Calculated properties

a-SiO2 (4.1 OH/nm²), band of the scissor of CH2 bonded to C and N (mixed with the antisymmetric deformation of CH3 bonded to C; antisymmetric deformation of CH3 bonded to N; one mode per cell) at the reacting site before the step (O)2Hf(NEtMe)2* + H2O → (O)2Hf(NEtMe)(OH)* + HNEtMe (earlier: Hf(NEtMe)4 binds at O-H and loses NEtMe as HNEtMe, then the grafted group loses NEtMe as HNEtMe to another O-H), 1.5 nm² surface cell / DFT (PBEsol) (remark: not checked against measurements; one small patch, and a learned potential made the glass) / per-cell infrared absorption intensity for light polarized normal to the surface 0.7 km/mol